Simulation summary

[r2SCAN] Si atom migration along the coincidence-matched Rh(111)/TiN(111) heterointerface with N-terminated TiN, 16:13 surface unit cells, twist angle 13.9°, in-plane strain in TiN of -0.4% and -0.4% (remark: this method missed its lab check; an idealized interface): migration energy of the substitutional silicon–rhodium vacancy complex along [-101] = 1.40 eV, migration energy of the substitutional silicon–rhodium vacancy complex along [1-21] = 1.40 eV
[r2SCAN] Si diffusion along the coherent interface of Rh(111) with Ru(0001), matched at 1:1 surface cells, rotated by 0°, Ru strained by -0.6% and -0.6% (remark: this method missed its lab check; an idealized interface): migration energy of the substitutional silicon–rhodium vacancy complex along [-101] = 1.00 eV, migration energy of the substitutional silicon–rhodium vacancy complex along [1-21] = 1.00 eV